{"compound": "Ti2Sn3SSe9", "space_group": "P1", "system": "neutral S-on-Se antisite (site 8 of 9), 30-atom cell, from the pure elements", "method": "LDA", "remark": "doubtful: it includes the strain energy of another functional's geometry", "defect formation energy [eV]": -0.32}
{"compound": "tetragonal Al3NiPtRh", "space_group": "P4mm", "system": "Fe on the Al site (Fe_{Al}) (14-fold site), Fe doping level: 16.7%", "method": "r2SCAN", "density of states within about 0.4 eV of the Fermi level [states/eV per atom]": 0.429, "spin polarisation near the Fermi level [%]": -14.19, "net spin moment of the cell [μB]": 3.932, "largest spin moment on one atom [μB]": 3.213}
{"compound": "ZrSn3S7Se", "space_group": "P3m1", "system": "neutral Sn vacancy (site 2 of 3), 36-atom cell", "method": "DD-RSH-CAM", "remark": "doubtful", "calculated widest gap near the Fermi level [eV]": 0.800}
{"compound": "(11-20)-oriented rhombohedral CSn surface", "space_group": "R-3m", "system": "3.5 Å thick film", "method": "r2SCAN", "density of states within about 0.2 eV of the Fermi level [states/eV per atom]": 0.514}
{"compound": "tetragonal Ba3O7Sn2", "space_group": "I4/mmm", "system": "Bi on the Sn site (Bi_{Sn}), 1-in-4 replacement", "method": "HSE06", "substitution energy [eV]": 3.05}
{"compound": "cubic AlMgRh2", "space_group": "Fm-3m", "method": "PBEsol", "remark": "doubtful", "density of states within about 0.4 eV of the Fermi level [states/eV per atom]": 0.347}
{"compound": "trigonal ordered Hf1.5Ti0.5BiP", "space_group": "P3m1", "system": "Ge on the Bi site (Ge_{Bi}) (next to 6 Hf), 1-in-8 replacement", "method": "HSE06", "density of states within about 0.4 eV of the Fermi level [states/eV per atom]": 0.315}
{"compound": "Ba4BiTeO", "space_group": "Cmcm", "system": "neutral Te vacancy, 28-atom cell", "method": "HSE06", "density of states within about 0.4 eV of the Fermi level [states/eV per atom]": 0.608}
{"compound": "Y2SiSe", "space_group": "R-3m", "system": "(11-20) surface, 12.1 Å film", "method": "mBEEF", "density of states within about 0.2 eV of the Fermi level [states/eV per atom]": 0.261}
{"compound": "Al3Yb", "system": "(311)-cut slab, t ≈ 8 Å, outermost Al atoms replaced with Pb", "method": "HSE06", "work function [eV]": 3.68}
{"compound": "Sn4As3S", "space_group": "Cmmm", "method": "r2SCAN", "density of states within about 0.4 eV of the Fermi level [states/eV per atom]": 0.400}
{"compound": "tetragonal Ca2Ge4PdPt3", "space_group": "P-4m2", "system": "neutral vacancy on the Ca sublattice (V_{Ca}), supercell size: 30 atoms", "method": "AM05", "density of states within about 0.4 eV of the Fermi level [states/eV per atom]": 0.492}
{"compound": "(1 0 1)-oriented tetragonal Al4Mo2Sc surface", "space_group": "I4/mmm", "system": "8.2 Å thick film", "method": "PBEsol", "work function [eV]": 4.53}
{"compound": "MoRu2Ni2", "space_group": "I4mm", "system": "(110) surface, 3.7 Å film", "method": "HSE06", "calculated band gap [eV]": 0.00}
{"compound": "BaPt3", "space_group": "C2/m", "system": "neutral Pt vacancy (site 3 of 3), 36-atom cell", "method": "BEEF-vdW", "density of states within about 0.4 eV of the Fermi level [states/eV per atom]": 0.581}
{"compound": "Ca2Zn3InGa4", "space_group": "C222", "system": "Na substituting for Ca, 1 in 6", "method": "PBEsol", "substitution energy [eV]": 1.49}